Crystal & Space group & Method & B$_0$ [GPa] \\
\hline
Li$_4$Ti$_2$V$_3$O$_{10}$ & No. 2 & r2SCAN+U & 113 \\
CsIn2Br3 & Pmc21 & r2SCAN+rVV10 & 17 \\
HfMoN$_2$ & No. 59 & r²SCAN & 319 \\
Y$_2$Cu$_{16}$Al & No. 160 & r²SCAN & 131 \\
Cu$_2$GaAlS$_4$ & No. 82 & r2SCAN+rVV10 & 91 \\
AgCuHgGeTe$_4$ & No. 82 & r²SCAN & 47 \\
Sm16IrZn7Sb32 & I-42m & r2SCAN+rVV10 & 69 \\
monoclinic Sr$_2$FeWO$_6$ & - & r2SCAN+U & 143 \\
Ba$_3$ScSb$_3$ & No. 161 & r2SCAN+rVV10 & 32 \\
Mn$_8$Ge & No. 69 & r²SCAN & 81 \\
Cu$_7$Zn$_4$Ge & No. 2 & r²SCAN & 136 \\
LaBi$_3$Te$_6$ & No. 12 & r²SCAN & 18 \\
ThMn2Co3 & P6/mmm & r²SCAN & 128 \\
MnBO$_3$ & No. 15 & r2SCAN+U & 160 \\
AgScO$_2$ & No. 194 & r2SCAN+rVV10 & 141 \\
PtPb$_2$ & No. 140 & GGA-PBEsol & 88 \\
ZrRh$_2$Cd & No. 225 & r²SCAN & 178 \\
BaMg$_4$Si$_3$ & No. 123 & GGA-PBEsol & 55 \\
ScZr$_2$Sn & No. 123 & r²SCAN & 86 \\
ZrVTc & No. 74 & r²SCAN & 193 \\
InCr(BO3)2 & R-3 & r2SCAN+U+rVV10 & 198 \\
ordered W$_{0.875}$Mo$_{0.125}$ & No. 229 & r²SCAN & 314 \\
Ca$_4$Ti$_4$O$_{11}$ & No. 1 & r²SCAN & 158 \\
Mn$_2$Mo$_3$O$_8$ & No. 186 & r2SCAN+U & 173 \\
Cu$_3$Se$_2$S & No. 63 & r²SCAN & 77 \\
ZrZn$_2$Ga & No. 123 & r²SCAN & 112 \\
AlVO$_4$ & No. 2 & r2SCAN+U & 122 \\
NiOsSb$_4$ & No. 10 & r²SCAN & 109 \\
Ru$_4$Ir$_5$ & No. 139 & r²SCAN & 363 \\
ordered Zr$_{0.25}$Ti$_{0.75}$O$_2$ & No. 65 & r2SCAN+U & 227 \\
SrCoP$_2$O$_7$ & No. 14 & r2SCAN+U & 72 \\
SrPd3Bi2 & C2/m & r²SCAN & 71 \\